Calculated properties

PBEsol on HSE06 geometries run on tetragonal SrTiO3 (space group I4/mcm), Os on Ti's site, charge +3, spin 1/2, about C1 symmetry, nucleus: Ti with 6 O at 1.86 to 2.11 Å, 4.0 Å from the atom with the most spin, mean of 2 alike (remark: hardly checked against measurements for such a metal; some of the distortion may be the host's own) finished: isotropic ⁴⁷Ti hyperfine coupling a = 0.66 MHz, axial ⁴⁷Ti hyperfine coupling b (A∥ = a + 2b) = -0.08 MHz